Calculations on the reaction phenol → OPh* + H* (by O-H scission, opening one of the surface's Si-O bonds) on a-SiO₂ with an OH site density of 4.1 sites/nm² (supercell area 1.45 nm², p_gas = 10 Pa) with transition-state theory on HSE06-D3(BJ)//r2SCAN+rVV10 (remark: r2SCAN+rVV10 missed its lab check on sticking probabilities; a lower path may exist; one patch of a glass that a learned potential made; the adsorbed and transition states count from slightly different forms of the surface; the product can fall back, so it assumes a further step that takes 1 s; the slab has a lower form; with estimated vibrations) yield a log10 of the net rate per site in s⁻¹ at 150 °C, for this reaction in the absence of competing ones of -6.3, a log10 of the net rate per site in s⁻¹ at 250 °C, for this reaction in the absence of competing ones of -5.5, a log10 of the net rate per site in s⁻¹ at 350 °C, for this reaction in the absence of competing ones of -6.7 and a log10 of the net rate per site in s⁻¹ at 450 °C, for this reaction in the absence of competing ones of -7.7.